First-principles data

formula  space group  system  theory  lowest zone-center optical phonon frequency (negative if imaginary) [cm^-1]
Sn4SiGe5  No. 160  at 0.5 gigapascals  PET-OMAD-S (machine-learned potential)  28.61